Computed values

Formula	Symmetry	Case	Method	Result	experiment
Nb2C	Pnma	-	DFT (PBEsol)	lattice constant a 10.85 Å; lattice constant b 3.068 Å; lattice constant c 4.942 Å; density 7.986 g/cm³; mean distance to the nearest neighbour 2.163 Å; shortest distance from Nb to its first shell of neighbours 2.163 Å	Nb2C (Fe2N type, P63/mmc): density = 7800 kg/m³
AlB3As4	Pmm2, orthorhombic	-	HSE06@PBE	calculated smallest direct gap 1.503 eV	-
LaY2TiO6	P3m1	-	HSEsol	calculated band gap 0.0 eV	-
NaLiTe2	P63/mmc	-0.75% biaxial strain in the (0001) plane	DFT (PBEsol)	energy relative to the unstrained cell 0.621 meV/atom; mean in-plane stress, positive in tension -0.435 GPa	-